Calculations on the (100) surface of Ga5As2Sb3 (space group I-4m2) (6.3 Å film) with r2SCAN meta-GGA yield an electron affinity (EA) of 4.63 eV.
Calculations on rhombohedral As2 Ga2 In5 Sb5 (space group R3m, rhombohedral) with optB86b-vdW yield a density of states within about 0.4 eV of the Fermi energy of 0.071 states/eV per atom.
With EV93, we obtain for Ir substituting for Co in Ca3ScCoO6 (space group R-3c) (1 in 4) a theoretical largest gap near EF of 1.671 eV and a theoretical gap between the highest occupied and lowest unoccupied levels of 1.671 eV.
Calculations on Sb substituting for As (site 1 of 3) in CuGe3As4 (space group Pmn21) (1 in 16) with r2SCAN meta-GGA (remark: doubtful: the k-mesh, or the interpolation on it, may be too coarse) yield a cell length a of 8.419 Å, a unit-cell parameter b of 6.696 Å and a c-axis length of 6.483 Å.
With optB88-vdW, we obtain for a neutral interstitial C atom in trigonal calcium platinum boride CaPt6B2 (space group P-31m, trigonal) (27 atoms/cell) a density of states within about 0.4 eV of the Fermi energy of 0.270 states/eV per atom.
Calculations on a neutral interstitial H atom in orthorhombic hafnium phosphide Hf3P (space group Cmcm, orthorhombic) (24 atoms/cell) with GGA-PBEsol yield a density of states within about 0.4 eV of the Fermi energy of 0.649 states/eV per atom.
Calculations on the hexagonal Zr-Co-Ni-Al compound Zr3CoNi2Al3 (10-10) surface (space group P-62m, hexagonal) (t_film = 11.7 Å) with r²SCAN+rVV10 yield a surface formation energy of 2.45 J/m2.
With HSEsol+SOC, we obtain for the tetragonal hafnium titanium silicide HfTiSi (101) surface (space group P4/nmm, tetragonal) (t_film = 9.9 Å) a work function φ of 3.13 eV.
Calculations on the rhombohedral Ag1 Br1 O2 Sr2 (11-20) surface (space group R-3m, rhombohedral) (t_film = 4.0 Å) with HSE12s yield an ionization potential (IP) of 4.78 eV.
With r2SCAN meta-GGA, we obtain for a Cr-for-Cu substitution in stannite copper zinc germanium sulfide (space group I-42m, tetragonal) (1/10 substitution) a total spin magnetic moment of the cell of 5 μB and a maximum site-projected spin moment of 3.765 μB.
With HSE06 hybrid DFT, we obtain for a neutral Cd-on-Te antisite defect (site 2 of 7) in rhombohedral cadmium mercury telluride Cd6HgTe7 (space group R3m, rhombohedral) (42 atoms/cell) (remark: doubtful) a theoretical largest gap near EF of 0.572 eV.
Calculations on the tetragonal Fe-Co-Pt compound Fe5Co3Pt2 (110) surface (space group P4/mmm, tetragonal) (t_film = 7.7 Å) with HISS yield a density of states within about 0.2 eV of the Fermi energy of 0.167 states/eV per atom and a maximum site-projected spin moment of 3.553 μB.
With SevenNet-0 (machine-learned potential), we obtain for neutral interstitial Sr in orthorhombic strontium ruthenium gallium oxide Sr4RuGaO8 (space group Cmmm, orthorhombic) (pure-element reservoirs, 28-atom supercell) (remark: not the ground state) a ΔEf of 0.69 eV.
With MS1, we obtain for ScTi2N2 (space group Immm) a theoretical E_gap of 0.00 eV.
With HSE06 hybrid DFT, we obtain for TaRuCu2 (space group I4/mmm) a theoretical E_gap of 0.00 eV.
With PET-OMat-S (machine-learned potential), we obtain for tetragonal tungsten molybdenum silicide WMo4Si3 (space group I4/mcm, tetragonal) a bulk modulus B0 of 236 GPa.
Calculations on NbW4CN4 (space group P3m1) with MACE-MPA-0 (machine-learned potential) yield a bulk modulus B0 of 414 GPa.
Calculations on a neutral Bi vacancy (4-fold site) in HfZr2Ni4Bi4 (space group Fmm2) (33-atom cell, from the pure elements) with mBEEF (remark: doubtful: it includes the strain energy of another functional's geometry) yield a ΔEf of 4.49 eV.
With HSE06 hybrid DFT, we obtain for the (001) surface of orthorhombic dihafnium nitride (Hf2N) (space group Pnnm, orthorhombic) (t_film = 6.4 Å) a theoretical E_gap of 0.00 eV.
With GGA-PBEsol, we obtain for a Cr-for-Al substitution (next to 6 Al and 8 Ru) in tetragonal Ru-Al compound Ru2Al3 (space group I4/mmm, tetragonal) (1/15 substitution) a substitution energy E_sub of 1.73 eV.
Calculations on the orthorhombic H1 N1 Sr1 (001) surface (space group Cmcm, orthorhombic) (t_film = 8.1 Å) with SevenNet-0 (machine-learned potential) yield a surface formation energy of 0.29 J/m2.
Calculations on a Sn-for-As substitution (site 4 of 6) in trigonal Al4 As6 B1 In1 (space group P3m1, trigonal) (1/24 substitution) with r2SCAN meta-GGA yield a substitution energy E_sub of 2.31 eV.
With vdW-DF2, we obtain for the (010) surface of CdZn4Se2Te3 (space group Cm) (8.5 Å film) an ionization potential (IP) of 5.67 eV.
With HSE06 hybrid DFT, we obtain for a Na-for-Nb substitution in trigonal niobium monosulfide (NbS) (space group P-3m1, trigonal) (1/18 substitution) a density of states within about 0.4 eV of the Fermi energy of 0.451 states/eV per atom.
Calculations on S substituting for P (site 2 of 5) in InAl5P5Sb (space group Cm) (1 in 15) with r2SCAN meta-GGA yield a cell length a of 13.28 Å, a unit-cell parameter b of 3.997 Å, a c-axis length of 11.26 Å, a doped-site bond distance d_avg, averaged over the 4 nearest neighbours of 2.503 Å and a relative change in mean atomic volume of -0.485 %.
With GGA-PBEsol, we obtain for rhombohedral hafnium tin sulfide HfSn3S8 (space group R-3m, rhombohedral) (remark: doubtful) a relative permittivity εr (electronic contribution, averaged over directions) of 8.473 and a direction-averaged n(0) of 2.911.
With rev-vdW-DF2, we obtain for the (110) surface of Mg2Rh3In (space group P4/mmm) (6.6 Å film) a density of states within about 0.2 eV of the Fermi energy of 0.922 states/eV per atom.
Calculations on trigonal calcium iridium oxide CaIr2O6 (space group P-31m, trigonal) with GGA-PBEsol yield a net magnetic moment μ of 0.22 μB/atom.
With r2SCAN meta-GGA, we obtain for the monoclinic Cd1 Cu2 Ge1 S3 Se1 (010) surface (space group Cm, monoclinic) (t_film = 11.7 Å) an electron affinity (EA) of 4.51 eV.
With rev-vdW-DF2, we obtain for monoclinic indium aluminum selenide InAl2Se3 (space group C2/m, monoclinic) a hole effective mass (harmonic mean over directions) of 0.698 mₑ.
Calculations on the rhombohedral Ba-Rh-Ni compound Ba2RhNi (11-20) surface (space group R3m, rhombohedral) (t_film = 8.5 Å) with GGA-PBEsol yield a density of states within about 0.2 eV of the Fermi energy of 1.103 states/eV per atom, a spin polarization near the Fermi level of -2.71 % and a maximum site-projected spin moment of 0.028 μB.
With PET-MAD-S 1.6 (machine-learned potential), we obtain for orthorhombic Ti-Pt compound Ti2Pt3 (space group Cmcm, orthorhombic) a mean atomic volume of 15.7 Å³ per atom.